Formula & Space group & Method & Compression modulus [GPa] \\
\hline
Cd4Zn2Se3STe2 & C2, monoclinic & Stillinger-Weber (force field) & 57 \\
Rb2RuBr6 & Fm-3m & SevenNet-l3i5 (machine-learned potential) & 11 \\
Ba2CaRuS6 & I4/m, tetragonal & r2SCAN & 63 \\
Sr2IrPtIn4 & Amm2, orthorhombic & PET-OMat-S (machine-learned potential) & 51 \\
PdAuAgIn & Pmmm & PBEsol & 141 \\
NbMo & Cmm2, orthorhombic & PBEsol & 229 \\
ScNi4Ga & Cmmm, orthorhombic & SevenNet-0 (machine-learned potential) & 154 \\
Cd5Se4Te & R3m, rhombohedral & Stillinger-Weber (force field) & 50 \\
CaBi2S4 & R-3m, rhombohedral & SevenNet-l3i5+D3(BJ) (machine-learned potential) & 41 \\
MgZnRb2F6 & Fm-3m & PBEsol & 75 \\
LiCrSe2 & R3m, rhombohedral & PET-OMat-S (machine-learned potential) & 48 \\
NaGeP & P3m1, trigonal & PBEsol & 42 \\
YZrAl4 & F-43m, cubic & HSE06 & 101 \\
Mg2HgZnTe4 & I-42m, tetragonal & PBEsol & 40 \\
half-Heusler TiIrSb & F-43m & PBEsol & 173 \\
AlIn5SbAs5 & P1, triclinic & PBEsol & 50 \\